TiWCN [I41md] was studied in HSE, where its V/N equals 9.9 Å3/atom. Within SevenNet-0 (machine-learned potential), Ba3AlO [No. 221] is found to have a V/N of 34.2 Å3/atom. RbZnP [No. 129] was studied in GGA-PBEsol, where its V/N equals 23.5 Å3/atom. Cu2RhAl3 [No. 65] was studied in GGA-PBEsol, where its V/N equals 13.0 Å3/atom.